Simulation summary

Q: What does DFT (r2SCAN) give for a neutral F interstitial in Ga6AsSb5 (C2) (36-atom cell)?
A: The calculated widest gap in the density of states around EF is 0.353 eV and the calculated occupied-unoccupied gap is 0.000 eV.

Q: What does DFT (r2SCAN) give for a Hf dopant on a Ti site in titanium orthosilicate (F4̄3m) (12.5% Hf)?
A: The calculated widest gap in the density of states around EF is 4.570 eV and the calculated occupied-unoccupied gap is 4.570 eV.

Q: What does DD-RSH-CAM give for magnesium indium selenide (I4̄)?
A: The calculated widest gap in the density of states around EF is 2.805 eV and the calculated occupied-unoccupied gap is 2.805 eV.

Task: estimate the DFT (r2SCAN) result for O₂₄Sc₁₅Sn (C2).
Answer: calculated widest gap in the density of states around EF 3.379 eV and calculated occupied-unoccupied gap 0.434 eV